Calculated properties

Task: estimate the r2SCAN result for an In atom (bonded to 6 O at 2.09 to 2.31 Å) in non-crystalline In–Ga–Zn oxide with [In]:[Ga]:[Zn] = 4:2:3 (pristine, quenched model 2) (remark: such values missed their lab check, which had only other elements; a learned potential made the glass).
Answer: indium-115 quadrupolar coupling C_Q -152 MHz and electric field gradient asymmetry parameter 0.36

Task: estimate the ωB97M-V//r²SCAN+rVV10 result for the reaction C3H7Cl2Si* + H2 → C3H8Cl2Si + H* at a full inhibitor layer of trichloro(propyl)silane (bound by Si(nPr)Cl3 + H* → SiC3H7Cl2* + HCl; 2.6 per nm²) on a-Si$_3$N$_4$ with an areal density of 4.3 per nm² for NH$_2$ and 4.3 per nm² for NH (cell footprint 1.16 nm²) (remark: r2SCAN+rVV10 missed its lab check on layers' densities and losses; its edge-sharing tetrahedra may be unusually reactive; one patch of a glass that a learned potential made; the slab has a lower form).
Answer: ΔE$_{rxn}$ (separated reactants → adsorbed products) 0.59 eV, reaction energy to the fully separated products, referenced to the separated reactants 1.33 eV and ΔE$_{des}$ (gaseous product) 0.74 eV

Q: What does LAK on r²SCAN geometries give for a Ga atom (bonded to 4 O; 3.66 Å from the defect) at an O vacancy (charge 0; the missing O was bonded to 4 In; nearest metals In at 1.9 Å, In at 2.1 Å, In at 2.2 Å, Ga at 3.3 Å and In at 3.6 Å) in amorphous oxide of In and Ga in the atomic ratio 1:2 (remark: such values missed their lab check; a learned potential made the glass)?
A: The ⁷¹Ga quadrupole coupling C_Q (eQV_zz/h) is 19.8 MHz.

Q: What does r²SCAN-D4//ωB97X-D3(BJ) give for the reaction ZrOBr(g) + e⁻ → ZrBr⁺(g) + O⁻(g) + e⁻ (remark: not checked against measurements)?
A: The thermochemical reaction threshold ΔE(0 K) is 12.95 eV.

Q: What does rev-vdW-DF2//r²SCAN+rVV10 give for the reaction AsH3(g) → AsH2* + H* (dissociative adsorption) at neighbouring atoms of two dimers in one row (bare Ge and bare Ge) on clean Ge(001)-(2×1) (cell cross-section 2.56 nm² parallel to the surface) (remark: not checked against measurements)?
A: The pre-reaction adsorption energy, negative when bound is -0.62 eV and the ΔE$_{rxn}$ from the separated reactants to the product is -1.20 eV.

Q: What does r2SCAN give for a Ga atom (bonded to 4 O; to 5 O without the defect; 3.82 Å from the defect) at an O vacancy (charge +2; the missing O was bonded to 3 Ga; nearest metals Ga at 2.4 Å, Ga at 2.4 Å, Ga at 3.0 Å, Ga at 3.2 Å and Ga at 3.5 Å) in Ga$_2$O$_3$ (amorphous) (remark: not checked against measurements; a learned potential made the glass; includes a lasting rearrangement of the glass; without the cell's charged background, about 0.2 eV higher per unit of positive charge; with the core hole its sign may differ)?
A: The Ga 1s binding energy shift in the initial-state approximation, relative to the Ga mean in the pristine film is 0.04 eV and the change in the atom's initial-state Ga 1s binding energy on introducing the defect is -0.08 eV.

Q: What does r2SCAN give for H_O in a-InGaO (In:Ga = 1:5) (charge state 0, H bonded to two Ga atoms (1.57 and 1.76 Å), closest O 2.29 Å away from H) (remark: a learned potential made the glass)?
A: The Bader charge on H is -0.45 e.

Task: estimate the rev-vdW-DF2 result for the cyclo[CH$_2$CH$_2$CH$_2$CH$_2$CH$_2$] surface species on copper (111) (remark: this method missed its lab check).
Answer: ΔE$_{ads}$ (negative for stable adsorption) -0.44 eV and energy of formation from CH$_4$(g) and H$_2$(g) 3.02 eV